## rhombohedral Tl2BiW3O12 (space group R-3m)
DFT (r2SCAN) results
closest W–O contact distance: 1.90 Å
closest Bi–O contact distance: 2.23 Å
closest Tl–O contact distance: 2.78 Å

## triclinic C7H8N2O2 (space group P-1)
r2SCAN+rVV10 results
closest H–N contact distance: 1.04 Å
closest C–H contact distance: 1.08 Å
closest C–O contact distance: 1.24 Å
closest C–N contact distance: 1.29 Å

## tetragonal VPd9Au2 (space group P4/mmm)
DFT (r2SCAN) results
dNN(Pd–Pd): 2.70 Å
closest V–Pd contact distance: 2.70 Å
closest Pd–Au contact distance: 2.78 Å

## tetragonal Ca2Ni4PtAs3 (space group P-4m2)
DFT (r2SCAN) results
closest Ni–As contact distance: 2.29 Å
closest Ni–Pt contact distance: 2.44 Å
closest Ca–Ni contact distance: 3.07 Å

## monoclinic HgMn(SeO4)2 (space group C2/m)
r2SCAN+U results
closest Se–O contact distance: 1.62 Å
closest Mn–O contact distance: 2.09 Å
closest Hg–O contact distance: 2.17 Å

## cubic InV4Te8 (space group F-43m)
r2SCAN+rVV10 results
closest V–Te contact distance: 2.68 Å
closest In–Te contact distance: 2.74 Å

## tetragonal Zr5TiZn4 (space group P4/mmm)
DFT (r2SCAN) results
closest Zr–Zn contact distance: 2.88 Å
closest Zr–Ti contact distance: 2.97 Å

## monoclinic KMo2O2Cl7 (space group C2/c)
r2SCAN+U+rVV10 results
closest Mo–O contact distance: 1.66 Å
closest Mo–Cl contact distance: 2.33 Å
closest K–O contact distance: 2.72 Å

## C5H10N7NaO2 (space group P-1)
r2SCAN+rVV10 results
closest O–H contact distance: 0.98 Å
closest C–H contact distance: 1.08 Å
dNN(N–N): 1.31 Å
closest C–N contact distance: 1.32 Å
closest Na–O contact distance: 2.28 Å

## tetragonal Zr4FeRh (space group I422)
DFT (r2SCAN) results
closest Fe–Rh contact distance: 2.67 Å
closest Zr–Fe contact distance: 2.82 Å

## tetragonal Hf3Fe2Co (space group P4/mmm)
DFT (r2SCAN) results
closest Hf–Fe contact distance: 2.71 Å
closest Hf–Co contact distance: 2.74 Å

## Ag4SbTe2 (space group C2)
r2SCAN+rVV10 results
closest Ag–Te contact distance: 2.76 Å
closest Ag–Sb contact distance: 2.79 Å
dNN(Ag–Ag): 2.82 Å

## cubic Mg3TiPd2 (space group Fd-3m)
DFT (r2SCAN) results
closest Ti–Pd contact distance: 2.62 Å
closest Mg–Pd contact distance: 2.79 Å

## monoclinic RbV5S8 (space group Cm)
DFT (r2SCAN) results
closest V–S contact distance: 2.29 Å
closest Rb–S contact distance: 3.32 Å

## tetragonal Pt12Ga3Sb (space group P4/mmm)
DFT (r2SCAN) results
closest Pt–Ga contact distance: 2.71 Å
dNN(Pt–Pt): 2.75 Å
closest Pt–Sb contact distance: 2.79 Å

## C26H48Cl2P2Pd (space group P1)
r2SCAN+rVV10 results
closest C–H contact distance: 1.09 Å
closest C–P contact distance: 1.83 Å
closest Pd–P contact distance: 2.23 Å
closest Pd–Cl contact distance: 2.39 Å

## CaIrPN (space group P4/nmm)
DFT (r2SCAN) results
closest P–N contact distance: 1.61 Å
closest Ca–N contact distance: 2.32 Å
closest Ir–P contact distance: 2.34 Å

## cubic Ta2NbRh (space group Fm-3m)
DFT (r2SCAN) results
closest Ta–Nb contact distance: 2.78 Å
closest Ta–Rh contact distance: 2.78 Å

## tetragonal CaPt2GaSi (space group P4/nmm)
DFT (r2SCAN) results
closest Pt–Si contact distance: 2.35 Å
closest Pt–Ga contact distance: 2.57 Å
closest Ca–Pt contact distance: 3.16 Å

## orthorhombic Ba3Al2Ge3 (space group Cmcm)
DFT (r2SCAN) results
closest Al–Ge contact distance: 2.59 Å
closest Ba–Ge contact distance: 3.15 Å

## monoclinic Li2UGeSe4 (space group P2/m)
DFT (r2SCAN) results
closest U–Se contact distance: 2.78 Å
closest Ge–Se contact distance: 2.82 Å
closest Li–Se contact distance: 2.83 Å

## monoclinic Tl6BrCl5 (space group C2/m)
r2SCAN+rVV10 results
closest Tl–Cl contact distance: 3.14 Å
closest Tl–Br contact distance: 3.27 Å

## monoclinic MgPuO4 (space group P2_1/c)
r2SCAN+U results
closest Pu–O contact distance: 1.90 Å
closest Mg–O contact distance: 1.99 Å

## monoclinic Ho4N2S3 (space group C2/m)
DFT (r2SCAN) results
closest Ho–N contact distance: 2.13 Å
closest Ho–S contact distance: 2.70 Å

## triclinic V4O3F9 (space group P1)
r2SCAN+U results
closest V–O contact distance: 1.63 Å
closest V–F contact distance: 1.90 Å

## orthorhombic LaRhGe2 (space group Immm)
DFT (r2SCAN) results
closest Rh–Ge contact distance: 2.49 Å
dNN(Ge–Ge): 2.51 Å
closest La–Ge contact distance: 3.05 Å
closest La–Rh contact distance: 3.23 Å

## orthorhombic GdNi (space group Cmcm)
DFT (r2SCAN) results
dNN(Ni–Ni): 2.53 Å
closest Gd–Ni contact distance: 2.87 Å

## hexagonal La2Pd6Ge3 (space group P-62m)
DFT (r2SCAN) results
closest Pd–Ge contact distance: 2.50 Å
closest La–Pd contact distance: 3.05 Å

## SmMnSbO (space group P4/nmm)
DFT (r2SCAN) results
closest Sm–O contact distance: 2.33 Å
closest Mn–Sb contact distance: 2.71 Å

## LaGeBO5 stillwellite (space group P3_1)
DFT (r2SCAN) results
closest B–O contact distance: 1.45 Å
closest Ge–O contact distance: 1.72 Å
closest La–O contact distance: 2.41 Å

## tetragonal TaPd12Zn3 (space group P4/mmm)
DFT (r2SCAN) results
closest Pd–Zn contact distance: 2.70 Å
dNN(Pd–Pd): 2.74 Å
closest Ta–Pd contact distance: 2.74 Å

## tetragonal Cu2AlGeS4 (space group I-42m)
DFT (r2SCAN) results
closest Al–S contact distance: 2.26 Å
closest Cu–S contact distance: 2.29 Å
closest Ge–S contact distance: 2.45 Å